First-principles data

Q: What does r²SCAN molecular dynamics give for the recoil ejection of TiCl from the surface of clean TiN(100) surface after addition of 2.8 Cl/nm² (8.573 eV center-of-mass recoil of TiCl along the outward normal, with its Ti atom 2.31 Å below the highest atom and 5 Ti-N bonds to the substrate, cell area 0.71 nm², T = 0 K, one trajectory)?
A: The upward displacement of the TiCl after 162.96 fs is 3.51 Å.